## SrBaSiO4 in P212121, no. 19
r2SCAN results
C44: 43.3 GPa
C55: 48.2 GPa
C66: 44.1 GPa

## AgBa6N2 in C2/m, no. 12
r2SCAN+rVV10 results
C46: -1.0 GPa

## Ga2Ni4HfSc in P-6m2, no. 187
r2SCAN results
C11: 255 GPa
C12: 123 GPa
C13: 96.8 GPa
C33: 222 GPa
C44: 55.0 GPa

## ThGeTe in I4/mmm
r2SCAN+rVV10 results
C11: 141 GPa
C12: 52.3 GPa
C13: 59.2 GPa
C33: 120 GPa
C44: 54.5 GPa
C66: 66.1 GPa

## Cu8TeS5 in F-43m
r2SCAN results
C11: 142 GPa
C12: 62.3 GPa
C44: 21.2 GPa

## AlZn2Rh4Mg in P4/mmm, no. 123
r2SCAN results
C11: 313 GPa
C12: 99.0 GPa
C13: 132 GPa
C33: 266 GPa
C44: 106 GPa
C66: 71.2 GPa

## Rh2La3B2P3 in I4/mmm, no. 139
r2SCAN results
C11: 191 GPa
C12: 106 GPa
C13: 52.8 GPa
C33: 182 GPa
C44: 23.9 GPa
C66: 114 GPa

## Pt2Rh2Co3 in C2/m, no. 12
r2SCAN results
C44: 138 GPa
C55: 82.8 GPa
C66: 141 GPa
C15: -27.8 GPa
C25: -7.6 GPa
C35: 48.5 GPa

## FeIr in C2/m
r2SCAN results
C46: -11.5 GPa

## AlSrGe in P-6m2, no. 187
r2SCAN results
C11: 127 GPa
C12: 43.6 GPa
C13: 20.1 GPa
C33: 71.8 GPa
C44: 37.7 GPa

## AlMo2C MAX phase
r2SCAN results
C11: 359 GPa
C12: 102 GPa
C13: 149 GPa
C33: 364 GPa
C44: 149 GPa

## Ga12CoSc4 in Im-3m, no. 229
r2SCAN results
C11: 180 GPa
C12: 53.7 GPa
C44: 54.1 GPa

## Pd4Pt3Ga in C2/m
r2SCAN results
C44: 63.1 GPa
C55: 34.3 GPa
C66: 79.0 GPa
C15: -23.6 GPa
C25: -0.5 GPa
C35: 29.9 GPa

## AuLaO2 in Immm, no. 71
r2SCAN results
C11: 123 GPa
C12: 42.9 GPa
C13: 77.9 GPa
C22: 107 GPa
C23: 55.9 GPa
C33: 245 GPa

## CaPdSi in Imm2
r2SCAN results
C44: 45.3 GPa
C55: 49.5 GPa
C66: 36.6 GPa

## Ni4Bi3LaO12 in P1, no. 1
r2SCAN+U results
C44: 74.4 GPa
C55: 66.8 GPa
C66: 64.4 GPa
C14: 5.9 GPa
C15: -1.6 GPa
C16: 36.3 GPa

## Mn4In4Se5S5 in Cm
r2SCAN+rVV10 results
C46: 0.6 GPa

## NiPrSi2 in Cmcm, no. 63
r2SCAN results
C11: 186 GPa
C12: 86.2 GPa
C13: 65.9 GPa
C22: 198 GPa
C23: 88.2 GPa
C33: 221 GPa

## V4Si4O13 in P-1, no. 2
r2SCAN+U results
C24: 11.7 GPa
C25: 2.2 GPa
C26: 16.2 GPa
C34: -10.1 GPa
C35: -5.7 GPa
C36: 0.2 GPa

## RhYLa2O6 in P21/c, no. 14
r2SCAN results
C44: 61.5 GPa
C55: 44.7 GPa
C66: 97.9 GPa
C15: -4.9 GPa
C25: -0.8 GPa
C35: 2.2 GPa

## Y4NiTe2Se in P2/m
r2SCAN+rVV10 results
C44: 45.6 GPa
C55: 43.0 GPa
C66: 34.0 GPa
C15: -11.0 GPa
C25: 18.2 GPa
C35: -1.7 GPa

## Al4CoNd in Pmma, no. 51
r2SCAN results
C11: 170 GPa
C12: 67.6 GPa
C13: 46.1 GPa
C22: 199 GPa
C23: 55.0 GPa
C33: 177 GPa

## Al3V3Ti2 in Pmmm, no. 47
r2SCAN results
C11: 132 GPa
C12: 115 GPa
C13: 79.7 GPa
C22: 205 GPa
C23: 73.0 GPa
C33: 222 GPa

## Ga3ZnCa2 in Cm, no. 8
r2SCAN results
C11: 108 GPa
C12: 30.9 GPa
C13: 25.5 GPa
C22: 123 GPa
C23: 31.7 GPa
C33: 101 GPa